Calculated properties

With r2SCAN+rVV10, we obtain for a neutral Al-on-Ir antisite in orthorhombic Ti3Ir2NiInAl2 (Amm2, No. 38) (calculated in a cell of 27 atoms) a density of states within about 0.4 eV of the Fermi energy of 0.424 states/eV per atom. With PBEsol, we obtain for orthorhombic Ni2CuAl (Pmmm, No. 47) a K0 of 184 GPa. With r2SCAN-L, we obtain for monoclinic ScBiS2 (C2/c, No. 15) a formation enthalpy of -1.4 eV/atom. Calculations on tetragonal RhCo3(110) surface (P4/mmm, No. 123) (thickness t = 7.2 Å) with PBEsol yield a density of states within about 0.2 eV of the Fermi energy of 1.300 states/eV per atom, a spin polarization P close to the Fermi level of -50.69 % and a largest atomic spin magnetic moment of 1.847 μ_B. Calculations on monoclinic CdHg2S3(010) surface (Cc, No. 9) (thickness t = 18.6 Å) with PBEsol yield an E_vac − E_CBM of 5.1 eV. Calculations on Mo2VO6 (P42/mnm) with r2SCAN+rVV10 yield a density of states within about 0.4 eV of the Fermi energy of 0.401 states/eV per atom, a spin polarization P close to the Fermi level of 27.11 % and a largest atomic spin magnetic moment of 1.202 μ_B. Calculations on cubic Ta4CoRu7Al4 (P-43m, No. 215) with PBEsol+DMFT yield a largest persistent d-electron local moment in the paramagnet of 0.506 μ_B, a maximum short-time (τ = 0) d-shell moment of 1.460 μ_B and a quasiparticle mass enhancement 1/Z of 1.601. With HSE06, we obtain for wurtzite GaAs (P63mc) a calculated band gap of 1.4 eV. In experiments on GaAs (phase not stated), the band gap is 1.43 eV (low-temperature grown). Calculations on Rb on the Sr site (6-fold site) in tetragonal Sr3SiO5 (strontium oxyorthosilicate) (P4/ncc, No. 130) (substituted fraction x = 1/12) with r2SCAN yield a largest atomic spin magnetic moment of 0.364 μ_B. Calculations on monoclinic PtPd8Zn2 (C2/m, No. 12) with SevenNet-0 (machine-learned potential) yield a K0 of 164 GPa. With r2SCAN+SOC, we obtain for orthorhombic Hf2ZnC(001) surface (Cmcm, No. 63) (thickness t = 6.7 Å) (remark: doubtful: it includes the strain energy of another functional's geometry) a surface energy γ of 1.9 J/m^2. Calculations on Fe3IrSi4 (R3) with PBEsol yield a density of states within about 0.4 eV of the Fermi energy of 0.727 states/eV per atom, a spin polarization P close to the Fermi level of 5.34 % and a largest atomic spin magnetic moment of 0.408 μ_B.